Simulation summary

Task: estimate the HSE06 hybrid DFT result for Cu on Si's site in diamond cubic Si in Fd-3m (charge -2, spin 1/2, about Cs symmetry, nucleus: Si with 4 Si at 2.34 to 2.36 Å, 5.81 Å from the atom with the most spin) (remark: the isotropic part lacks core polarization).
Answer: principal ²⁹Si hyperfine value (smallest in size) -10.3 MHz, principal ²⁹Si hyperfine value (middle in size) -10.4 MHz and principal ²⁹Si hyperfine value (largest in size) -17.4 MHz

Task: estimate the HSE06 hybrid DFT result for the boron-fluorine pair (B_C–F_C) in 4H-SiC in P63mc, No. 186 (4H polytype, charge +1, spin 1/2, on the quasi-cubic site of C and the quasi-cubic site of C, about C1 symmetry, nucleus: Si with 2 C at 1.83 to 1.84 Å and 1 B at 1.87 Å, 3.42 Å from the atom with the most spin) (remark: this charge is never the stable one; the isotropic part lacks core polarization).
Answer: principal ²⁹Si hyperfine value (smallest in size) -17.1 MHz, principal ²⁹Si hyperfine value (middle in size) -17.6 MHz and principal ²⁹Si hyperfine value (largest in size) -69.1 MHz

Task: estimate the HSE06 hybrid DFT result for a vacancy of Ge in zinc-blende SiGe in F-43m (an ordered alloy, charge -2, spin 1, about D2d symmetry, nucleus: Si with 4 Ge at 2.40 to 2.44 Å, 4.24 Å from the atom with the most spin, mean of 4 alike) (remark: a lower, rearranged state exists; the state is in doubt; the isotropic part lacks core polarization).
Answer: principal ²⁹Si hyperfine value (smallest in size) -13.7 MHz, principal ²⁹Si hyperfine value (middle in size) -14.2 MHz and principal ²⁹Si hyperfine value (largest in size) -21.2 MHz

Task: estimate the HSE06 hybrid DFT result for the boron-copper pair (B_Si–Cu_i) in alpha-quartz SiO2 in P3221, No. 154 (charge -1, spin 1/2, about C2 symmetry, nucleus: Si with 4 O at 1.65 to 1.71 Å and 1 Cu at 2.34 Å, 2.34 Å from the atom with the most spin) (remark: this charge is never the stable one; the isotropic part lacks core polarization).
Answer: principal ²⁹Si hyperfine value (smallest in size) -288 MHz, principal ²⁹Si hyperfine value (middle in size) -294 MHz and principal ²⁹Si hyperfine value (largest in size) -357 MHz

Q: What does HSE06 hybrid DFT give for the boron-hydrogen pair (B_Si–H_i) in sinoite (Si2N2O) (charge +1, spin 1/2, about C1 symmetry, nucleus: Si with 1 O at 1.61 Å and 3 N at 1.69 to 1.80 Å, 1.8 Å from the atom with the most spin) (remark: the isotropic part lacks core polarization)?
A: The principal ²⁹Si hyperfine value (smallest in size) is 23.5 MHz, the principal ²⁹Si hyperfine value (middle in size) is 23.9 MHz and the principal ²⁹Si hyperfine value (largest in size) is 24.3 MHz.

Task: estimate the HSE06 hybrid DFT result for the silicon-hydrogen pair (Si_N–H_i) in β-Si3N4 (charge -1, spin 1/2, on the N site with 3 Si at a mean 1.74 Å, about C1 symmetry, nucleus: Si with 3 N at 1.77 to 1.78 Å and 1 Si at 2.22 Å, 2.22 Å from the atom with the most spin) (remark: this charge is never the stable one; the isotropic part lacks core polarization).
Answer: principal ²⁹Si hyperfine value (smallest in size) -366 MHz, principal ²⁹Si hyperfine value (middle in size) -371 MHz and principal ²⁹Si hyperfine value (largest in size) -426 MHz

Q: What does HSE06 hybrid DFT give for aluminum replacing silicon (Al_Si) in zircon-type HfSiO4 (charge 0, spin 1/2, about Cs symmetry, nucleus: Si with 4 O at 1.62 to 1.63 Å, 3.29 Å from the atom with the most spin) (remark: a lower, rearranged state exists; the isotropic part lacks core polarization)?
A: The principal ²⁹Si hyperfine value (smallest in size) is 0.92 MHz, the principal ²⁹Si hyperfine value (middle in size) is 1.79 MHz and the principal ²⁹Si hyperfine value (largest in size) is 2.00 MHz.